DFT results

Formula & Case & Method & Remark & log10 of the reaction rate per free site (s⁻¹) from the gas phase at 1 Torr and 100 °C & log10 of the reaction rate per free site (s⁻¹) from the gas phase at 1 Torr and 200 °C & log10 of the reaction rate per free site (s⁻¹) from the gas phase at 1 Torr and 300 °C & log10 of the reaction rate per free site (s⁻¹) from the gas phase at 1 Torr and 400 °C & Common logarithm of the rate coefficient in s⁻¹ for reaction from the adsorbed state at T = 100 °C & Common logarithm of the rate coefficient in s⁻¹ for reaction from the adsorbed state at T = 200 °C \\
\hline
hydroxylated α-cristobalite SiO2(101) (single silanols, 4.9 OH/nm²) & reaction O-H* + SiHMe3 → O-SiMe3* + H2 (first ligand exchange), in-plane supercell area of 1.63 nm² & transition-state theory on HSE06-D3(BJ)//r²SCAN+rVV10 & r2SCAN+rVV10 missed its lab check on barriers & -15.1 & -11.7 & -9.5 & -7.8 & -10.2 & -5.6 \\